DFT results

compound, case, theory, remark, result
CH₂N* → CH₂* + N* on the Al-terminated RuAl(100) surface, -, optB88-vdW//rev-vdW-DF2, not checked against measurements, "surface reaction energy ΔE, each adsorbate in its own cell 0.10 eV"
"model native oxide of Mo: a-MoO₃, 4.1 OH nm⁻²", "reaction O-H* + MoO2Cl2 → O-MoO2Cl* + HCl at a full inhibitor layer of (dimethylamino)trimethylsilane (bound by SiMe3(NMe2) + H* → SiC3H9* + C2H7N; 2.7 per nm²), less one molecule per cell,, 1.46 nm² cell", HSE06-D3(BJ)//r²SCAN+rVV10, not checked against measurements; a structure isn't fully relaxed; one patch of a glass that a learned potential made, E(separated products) − E(separated reactants) -0.04 eV
amorphous HfO2 with 6.7 OH per nm², "reaction O-[C3H9Si]* + Hf(NMe2)4 → O-Hf(NMe2)3* + [C3H9Si]NMe2 (Hf(NMe2)4 = tetrakis(dimethylamido)hafnium) at a full inhibitor layer of chlorotrimethylsilane (bound by SiMe3Cl + H* → SiC3H9* + HCl; 2.5 per nm²), less one molecule per cell,, 1.19 nm² cell", rev-vdW-DF2//r²SCAN+rVV10, not checked against measurements; one patch of a glass that a learned potential made; other bonds change too, ΔE_rxn (separated reactants → adsorbed products) -1.17 eV; E(separated products) − E(separated reactants) -0.54 eV
amorphous Si₃N₄ with 4.3×10¹⁴ cm⁻² NH₂ and 4.3×10¹⁴ cm⁻² NH, "reaction N-H* + BCl3 → N-BCl2* + HCl, 1.16 nm² cell", ωB97M-V//r²SCAN+rVV10, not checked against measurements; its edge-sharing tetrahedra may be unusually reactive; one patch of a glass that a learned potential made; the slab has a lower form, E(separated products) − E(separated reactants) -0.68 eV
bond scission in HN(CH₃)₂* yielding N(CH₃)₂* + H* on hexagonal MoSi₂(101̄1) terminated by Si atoms, -, RPBE//rev-vdW-DF2, not checked against measurements, "surface reaction energy ΔE, each adsorbate in its own cell -0.13 eV"
the reaction TaNBr3* + H* → TaNBr2* + HBr* on N-terminated ε-TaN(10-11), -, rev-vdW-DF2, this method puts whole depositions too far uphill, "surface reaction energy ΔE, each adsorbate in its own cell 2.08 eV"
Si₃H₈(ads) → SiH₃SiHSiH₃(ads) + H(ads) on Si-terminated PtSi(011) (axes b < a < c), -, rev-vdW-DF2, not checked against measurements, "surface reaction energy ΔE, each adsorbate in its own cell -1.47 eV"
the reaction NHN* → N2* + H* on Mo(110), -, optB88-vdW//rev-vdW-DF2, not checked against measurements, "surface reaction energy ΔE, each adsorbate in its own cell -0.33 eV"
NH₂NH(ads) → NHNH(ads) + H(ads) on the Ni(111) surface, -, optB88-vdW//rev-vdW-DF2, not checked against measurements, "surface reaction energy ΔE, each adsorbate in its own cell 0.19 eV"
Nb(110) with a terrace F density of 3.3 per nm², "etch step *NbF + *F → NbF2(g) (the Nb is an adatom, and takes F from the terrace), 1.23 nm² cell", RPBE//r²SCAN+rVV10, not checked against measurements, "reaction energy to the adsorbed products, before desorption 0.47 eV; ΔE_reaction (product adsorbed, most stable form found) -0.43 eV"
fragmentation of surface-bound CCHCHCHC into surface-bound CHCHCHC and a carbon adatom on the silicon-terminated (021) face of C49 TiSi₂ (axes chosen so that a < c < b), -, r²SCAN+rVV10//rev-vdW-DF2, not checked against measurements, "surface reaction energy ΔE, each adsorbate in its own cell -0.24 eV"
CH₂CO(ads) → CHCO(ads) + H(ads) on the Ru(101̄5) surface, -, rev-vdW-DF2, not checked against measurements, "surface reaction energy ΔE, each adsorbate in its own cell -0.35 eV"
clean tungsten (110) surface, "reaction [C4H10O3P]H* + Hf(NEtMe)4 → [C4H10O3P]Hf(NEtMe)3* + HNEtMe (Hf(NEtMe)4 = tetrakis(ethylmethylamido)hafnium) at a full inhibitor layer of butylphosphonic acid (bound by BuPO3H2 → PC4H10O3* + ½ H2; 5.4 per nm²), less one molecule per cell,, 1.48 nm² cell", optB88-vdW//r²SCAN+rVV10, "not checked against measurements; a chelated product may be lower; a product has no bond to the surface, and might desorb; the reference layer relaxed to a lower form", ΔE_rxn (separated reactants → adsorbed products) -0.21 eV
elementary step C₂H₄* → CH₂CH* + H* on C-covered Ir(111) with 3.9 preadsorbed C atoms per nm², 1.03 nm² cell, optB88-vdW//rev-vdW-DF2, not checked against measurements; the layer rearranges into a lower form than its reference; the search may have missed a lower arrangement of the layer, "surface reaction energy ΔE, each adsorbate in its own cell 0.18 eV"
reaction SiC* → C* + Si* on Si-terminated CoSi2(111), -, r²SCAN+rVV10//rev-vdW-DF2, not checked against measurements; the surface itself rearranges, "surface reaction energy ΔE, each adsorbate in its own cell 0.56 eV"
amorphous Al₂O₃ surface with an OH density of 7.2 nm⁻², "reaction Ru(tmm)(CO)3 → Ru(tmm)(CO)2* + CO (Ru(tmm)(CO)3 = tricarbonyl(trimethylenemethane)ruthenium) at a full inhibitor layer of acetylacetone (enol) (bound by Hacac + OH* → C5H7O2* + H2O; 3.6 per nm²), less one molecule per cell,, 1.11 nm² cell", HSE06-D3(BJ)//r²SCAN+rVV10, not checked against measurements; one patch of a glass that a learned potential made; the slab has a lower form, ΔE_rxn (separated reactants → adsorbed products) 1.56 eV; E(separated products) − E(separated reactants) 1.60 eV
amorphous SiO₂ surface with an OH density of 4.1 nm⁻², "reaction [C2H3O2]* + Ti(NMe2)4 → NMe2* + [C2H3O2]Ti(NMe2)3 (Ti(NMe2)4 = tetrakis(dimethylamido)titanium) at a full inhibitor layer of acetic acid (bound by AcOH + OH* → C2H3O2* + H2O; 3.4 per nm²), 1.45 nm² cell", optB88-vdW//r²SCAN+rVV10, not checked against measurements; one patch of a glass that a learned potential made; the separated products may be too high; the slab has a lower form, E(separated products) − E(separated reactants) -0.62 eV
bare Cu(111), "reaction HfCp(NMe2)3 → C11H22HfN3* + H* (by C-H scission; HfCp(NMe2)3 = (cyclopentadienyl)tris(dimethylamido)hafnium) at a full inhibitor layer of trichloro(propyl)silane (bound by Si(nPr)Cl3 → SiC3H7Cl2* + Cl*; 2.0 per nm²), less one molecule per cell,, 1.48 nm² cell", r²SCAN+rVV10, "not checked against measurements; the inhibitors move aside, over an unknown barrier", ΔE_rxn (separated reactants → adsorbed products) -0.92 eV
MoF₂* → MoF* + F* on the Mo/N-terminated β-Mo₂N(001) surface, -, rev-vdW-DF2, this method puts whole depositions too far uphill, "surface reaction energy ΔE, each adsorbate in its own cell 0.26 eV"
β-Ga₂O₃(010) slab with a fluorinated surface holding 11.6 F per nm², "ligand transfer F* + GaCl3 → Cl* + GaFCl2, which hands Cl to a top Ga atom (originally bonded to 3 F and 2 O), 1.37 nm² cell", HSE06-D3(BJ)//r²SCAN+rVV10, "not checked against measurements; the ligand ends on another atom; the surface is metastable, as it has a lower form", energy of reaction between the separated reactants and the separated products -0.02 eV; reaction energy of the product desorption step 1.44 eV
CH₃CH₂C(C)(O)CHCHC(ads) → CH₃CH₂C(O)CHCHC(ads) + C(ads) on Rh(211), -, rev-vdW-DF2, not checked against measurements, "surface reaction energy ΔE, each adsorbate in its own cell -0.53 eV"
glassy HfAl₂O₅, "reaction Hf-O + H2O → Hf-OH + H-O of one molecule with one Hf-O bond, at one 2.08 Å bond picked as typical, with the attacked Hf bonded to 7 O, and the leaving O to 1 Al and 3 Hf at angles of 100°, 100° and 115° to the bond", r²SCAN on r²SCAN+rVV10 geometries, the same calculation in r2SCAN+rVV10 missed its lab check on reaction energies; a learned potential made the glass; other bonds change too; the search is unsure in glasses with a metal; the molecule falls apart with no barrier; the attacked bond doesn't fully break, "ΔE_rxn (vs. free molecule + empty glass, negative = favourable) 0.15 eV"
dissociation of adsorbed AlH(CH₃)₂Cl into adsorbed Al(CH₃)₂Cl and an adsorbed H atom on Al-terminated γ-TiAl(110), -, RPBE//rev-vdW-DF2, this method puts whole depositions too far uphill; a bond is so stretched that an adsorbate may be little more than its pieces, "surface reaction energy ΔE, each adsorbate in its own cell -0.55 eV"
clean TiN(100), "reaction C5H13O2Si* + H2 → C5H14O2Si + H* at a full inhibitor layer of trimethoxy(propyl)silane (bound by Si(nPr)(OMe)3 → SiC5H13O2* + CH3O*; 1.7 per nm²), 1.78 nm² cell", r²SCAN+rVV10, this method missed its lab check on layers' densities and losses, E(separated products) − E(separated reactants) 2.23 eV
the reaction TiCl* → Ti* + Cl* on Al-terminated Al3Ti(110), -, rev-vdW-DF2, this method puts whole depositions too far uphill, "surface reaction energy ΔE, each adsorbate in its own cell 0.92 eV"
the reaction SiCl2I2* → SiClI2* + Cl* on Ni-terminated δ-Ni2Si(100) (axes b < a < c), -, RPBE//rev-vdW-DF2, not checked against measurements; a bond is so stretched that an adsorbate may be little more than its pieces, "surface reaction energy ΔE, each adsorbate in its own cell -1.21 eV"
"loss of one H atom from adsorbed CHC to the Ni/Si-terminated NiSi(111) surface, leaving C2* and H*", -, r²SCAN+rVV10//rev-vdW-DF2, not checked against measurements, "surface reaction energy ΔE, each adsorbate in its own cell -0.16 eV"
the reaction SiCl3F* → SiCl3* + F* on Ru/Si-terminated CsCl-type RuSi(110), -, rev-vdW-DF2, not checked against measurements, "surface reaction energy ΔE, each adsorbate in its own cell -0.66 eV"